## 4H-silicon carbide (space group P63mc, no. 186), complex formed by a P dopant on a C site and a C self-interstitial, on the hexagonal site of C, net spin 0 μB at charge +3 and 1 μB at charge +2, in a metastable form at charge +2
HSE06 results
remark: it has rearranged away from the named sites; the pair isn't bound at some charges; such values missed their lab check
Franck–Condon relaxation energy in charge state +3 after a vertical transition from charge state +2: 0.82 eV
Huang–Rhys factor on the q = +3 potential energy surface, starting from the q = +2 structure: 14
effective phonon energy at charge +3, +3/+2 configuration coordinate: 54 meV
Franck–Condon relaxation energy in charge state +2 after a vertical transition from charge state +3: 0.58 eV
Huang–Rhys factor on the q = +2 potential energy surface, starting from the q = +3 structure: 11
effective phonon energy at charge +2, +3/+2 configuration coordinate: 49 meV

## fluorite calcium fluoride, Ca vacancy, net spin 1 μB at charge -1 and 0 μB at charge -2
HISS results
remark: such values missed their lab check
Franck–Condon relaxation energy in charge state -1 after a vertical transition from charge state -2: 1.93 eV
Franck–Condon relaxation energy in charge state -2 after a vertical transition from charge state -1: 4.05 eV

## α-aluminium oxide, In dopant on an Al site, net spin 0 μB at charge 0 and 1 μB at charge -1
HSE06 results
remark: one charge is never the lowest (negative U); such values missed their lab check
Franck–Condon relaxation energy in charge state 0 after a vertical transition from charge state -1: 1.61 eV
Huang–Rhys factor on the q = 0 potential energy surface, starting from the q = -1 structure: 35
effective phonon energy at charge 0, 0/-1 configuration coordinate: 39 meV
effective phonon energy at charge -1, 0/-1 configuration coordinate: 37 meV
emission linewidth at 0 K for hole capture by the -1 charge state: 0.70 eV

## monoclinic hafnium dioxide, complex formed by an Al dopant on a Hf site and the O vacancy, on the O site with 3 Hf neighbours at a mean 2.08 Å, net spin 0 μB at charge +1 and 1 μB at charge 0
r2SCAN results
remark: such values missed their lab check
Franck–Condon relaxation energy in charge state +1 after a vertical transition from charge state 0: 1.13 eV
Huang–Rhys factor on the q = +1 potential energy surface, starting from the q = 0 structure: 37
effective phonon energy at charge +1, +1/0 configuration coordinate: 25 meV
Franck–Condon relaxation energy in charge state 0 after a vertical transition from charge state +1: 1.07 eV
Huang–Rhys factor on the q = 0 potential energy surface, starting from the q = +1 structure: 35
effective phonon energy at charge 0, +1/0 configuration coordinate: 25 meV

## silicon-I, substitutional Se
HSE06 results
remark: unreliable, as a larger cell changes the relaxation energy greatly
lattice relaxation energy for electron capture by the +2 charge state: 0.08 eV

## hexagonal germanium oxide, H in an interstitial position, net spin 1 μB at charge 0 and 0 μB at charge -1
HSE06 results
remark: one charge is never the lowest (negative U); such values missed their lab check
Franck–Condon relaxation energy in charge state 0 after a vertical transition from charge state -1: 2.62 eV
Franck–Condon relaxation energy in charge state -1 after a vertical transition from charge state 0: 1.72 eV

## beta-Si3N4 (space group P63/m), Tc on Si's site, net spin 0 μB at charge -3 and 1 μB at charge -4, in a metastable form at charge -4
DD-r²SCAN results
remark: one charge is never the lowest (negative U); an unsure charge correction; such values missed their lab check
Franck–Condon relaxation energy in charge state -3 after a vertical transition from charge state -4: 1.29 eV
Huang–Rhys factor on the q = -3 potential energy surface, starting from the q = -4 structure: 30
effective phonon energy at charge -3, -3/-4 configuration coordinate: 38 meV
Franck–Condon relaxation energy in charge state -4 after a vertical transition from charge state -3: 1.03 eV
Huang–Rhys factor on the q = -4 potential energy surface, starting from the q = -3 structure: 25
effective phonon energy at charge -4, -3/-4 configuration coordinate: 36 meV

## diamond-cubic germanium (space group Fd-3m, no. 227), complex formed by substitutional Al and substitutional S, net spin 1 μB at charge 0 and 0 μB at charge -1
HSE06 results
remark: it has rearranged away from the named sites; such values missed their lab check
Franck–Condon relaxation energy in charge state -1 after a vertical transition from charge state 0: 0.26 eV

## wurtzite aluminum nitride (space group P63mc, no. 186), Ta dopant on an Al site, net spin 1 μB at charge +1 and 2 μB at charge 0
HSE06 results
remark: such values missed their lab check
Franck–Condon relaxation energy in charge state +1 after a vertical transition from charge state 0: 0.78 eV
Huang–Rhys factor on the q = +1 potential energy surface, starting from the q = 0 structure: 18
effective phonon energy at charge +1, +1/0 configuration coordinate: 35 meV
Franck–Condon relaxation energy in charge state 0 after a vertical transition from charge state +1: 0.76 eV
Huang–Rhys factor on the q = 0 potential energy surface, starting from the q = +1 structure: 18
effective phonon energy at charge 0, +1/0 configuration coordinate: 34 meV

## wurtzite gallium(III) nitride (space group P63mc, no. 186), complex formed by a Ge dopant on a Ga site and a Li dopant on a Ga site, net spin 2 μB at charge +1 and 1 μB at charge 0
HSE06 results
remark: from an extrapolated curve; such values missed their lab check
Franck–Condon relaxation energy in charge state +1 after a vertical transition from charge state 0: 0.60 eV
Huang–Rhys factor on the q = +1 potential energy surface, starting from the q = 0 structure: 15

## HfZrO4 (space group Pc), Sr on Hf's site, net spin 0 μB at charge 0 and 1 μB at charge -1
r2SCAN results
remark: one charge is never the lowest (negative U); from an extrapolated curve; such values missed their lab check
Franck–Condon relaxation energy in charge state 0 after a vertical transition from charge state -1: 1.32 eV
Huang–Rhys factor on the q = 0 potential energy surface, starting from the q = -1 structure: 35
Franck–Condon relaxation energy in charge state -1 after a vertical transition from charge state 0: 3.90 eV
Huang–Rhys factor on the q = -1 potential energy surface, starting from the q = 0 structure: 170

## monoclinic ZrO2 (space group P21/c), interstitial C, net spin 0 μB at charge +4 and 1 μB at charge +3, in a metastable form at charge +4
HISS results
remark: one charge is never the lowest (negative U); such values missed their lab check
Franck–Condon relaxation energy in charge state +4 after a vertical transition from charge state +3: 2.40 eV
Huang–Rhys factor on the q = +4 potential energy surface, starting from the q = +3 structure: 46
effective phonon energy at charge +4, +4/+3 configuration coordinate: 50 meV
Franck–Condon relaxation energy in charge state +3 after a vertical transition from charge state +4: 2.03 eV
Huang–Rhys factor on the q = +3 potential energy surface, starting from the q = +4 structure: 34
effective phonon energy at charge +3, +4/+3 configuration coordinate: 58 meV

## β-gallia, complex formed by a S dopant on an O site and the O vacancy, on the O site with 3 Ga neighbours at a mean 1.91 Å and the O site with 3 Ga neighbours at a mean 1.91 Å, net spin 1 μB at charge +1 and 0 μB at charge 0, in a metastable form at charge 0
HISS results
remark: one charge is never the lowest (negative U); such values missed their lab check
Franck–Condon relaxation energy in charge state +1 after a vertical transition from charge state 0: 1.99 eV
Franck–Condon relaxation energy in charge state 0 after a vertical transition from charge state +1: 1.45 eV

## sphalerite zinc(II) selenide, Zn vacancy, net spin 1 μB at charge +1 and 0 μB at charge 0
DD-r²SCAN results
remark: the same atoms are lower as another defect; from an extrapolated curve; such values missed their lab check
Franck–Condon relaxation energy in charge state +1 after a vertical transition from charge state 0: 0.24 eV
Huang–Rhys factor on the q = +1 potential energy surface, starting from the q = 0 structure: 19

## zincite (zinc(II) oxide), Te dopant on an O site, net spin 1 μB at charge +1 and 0 μB at charge 0
HISS results
remark: such values missed their lab check
Franck–Condon relaxation energy in charge state +1 after a vertical transition from charge state 0: 0.69 eV
Huang–Rhys factor on the q = +1 potential energy surface, starting from the q = 0 structure: 23
effective phonon energy at charge +1, +1/0 configuration coordinate: 23 meV
Franck–Condon relaxation energy in charge state 0 after a vertical transition from charge state +1: 0.74 eV
Huang–Rhys factor on the q = 0 potential energy surface, starting from the q = +1 structure: 23
effective phonon energy at charge 0, +1/0 configuration coordinate: 26 meV

## 2H-WSe2 (space group P63/mmc), Ti on W's site, net spin 0 μB at charge 0 and 1 μB at charge -1
r2SCAN results
remark: the spin is unsure; such values missed their lab check
Franck–Condon relaxation energy in charge state 0 after a vertical transition from charge state -1: 0.01 eV
Huang–Rhys factor on the q = 0 potential energy surface, starting from the q = -1 structure: 0.35
effective phonon energy at charge 0, 0/-1 configuration coordinate: 17 meV
Franck–Condon relaxation energy in charge state -1 after a vertical transition from charge state 0: 0.01 eV
Huang–Rhys factor on the q = -1 potential energy surface, starting from the q = 0 structure: 0.36
effective phonon energy at charge -1, 0/-1 configuration coordinate: 17 meV